First-principles data

Zr2CTe (P6_3/mmc, #194)
functional: GGA-PBEsol
elastic stiffness coefficient c33: 277.4 GPa
elastic stiffness coefficient c44: 122.6 GPa
VRH Poisson's ratio: 0.223
longitudinal sound velocity vl (polycrystalline): 6.112 km s⁻¹
transverse sound velocity vt of the polycrystalline aggregate: 3.651 km s⁻¹
Debye characteristic temperature from elastic data: 462.3 K